Simulation summary

According to RPBE on r2SCAN geometries, one impact of a neutral 50 eV Ar atom on clean Si(100)-p(2×2) asymmetric-dimer surface after addition of 10.2 Cl/nm² (polar angle 0°, aim offset 0.1 Å from the middle of the largest open gap between the top atoms, incoming line 0.29 Å from Cl (1.1 Å below top) and 0.60 Å from Si (3.0 Å below top), 0 K substrate, at the moment the projectile feels the largest force) (remark: not checked against measurements; one trajectory, not a mean) has a relative potential energy (reference: substrate at rest, projectile far from the surface) of 25.46 eV.

At the r2SCAN+rVV10 on r2SCAN geometries level, one impact of a neutral 25 eV Br atom on β-Si3N4(0001), bare and reconstructed (incident along the normal, aimed at a point 0.1 Å from the highest Si atom, on a line that passes 0.10 Å from Si 0.6 Å below the top and 1.66 Å from N at the top, slab at 0 K, at the moment of the greatest force on the projectile) (remark: not checked against measurements; one trajectory, not a mean) shows a relative potential energy (reference: substrate at rest, projectile far from the surface) of 9.48 eV.